DFT results

## o-hafnium dioxide in Pca2₁, Ta(Hf)–Y(Hf) pair, charge -1, spin 1/2, about C1 symmetry, nucleus: Hf with 7 O at 2.03 to 2.24 Å, 3.39 Å from the atom with the most spin
HSE06 results
remark: hardly checked against measurements for such a metal; the electron may be partly the host's own; the isotropic part lacks core polarization
smallest-magnitude principal value of the ¹⁷⁷Hf hyperfine tensor: 7.43 MHz
¹⁷⁷Hf principal hyperfine coupling constant (middle by magnitude): 8.07 MHz
largest-magnitude principal value of the ¹⁷⁷Hf hyperfine tensor: 8.57 MHz